First-principles data

MoSi2 (I4/mmm), dissolved Ru, rich limits set by the pure elements or spontaneous vacancies, ignoring other compounds | RPBE on r2SCAN geometries (remark: the same calculation in r2SCAN missed its lab check; may not be converged with the cell's size; this route is in doubt) | equilibrium E_a for Mo-vacancy-assisted diffusion from the ground-state site, Mo-rich: 9.19 eV | activation energy for Mo-vacancy-mediated diffusion at equilibrium under Si-rich conditions, referenced to the most stable site: 7.81 eV
Mo2N (I41/amd), dissolved Ru, rich limits set by the pure elements or spontaneous vacancies, ignoring other compounds | r²SCAN (remark: this method missed its lab check; the host's order may not be its lowest; the perfect host can distort, which makes this less sure; may not be converged with the cell's size; this route is in doubt) | equilibrium E_a for Mo-vacancy-assisted diffusion from the ground-state site, Mo-rich: 2.37 eV | activation energy for Mo-vacancy-mediated diffusion at equilibrium under N-rich conditions, referenced to the most stable site: 2.35 eV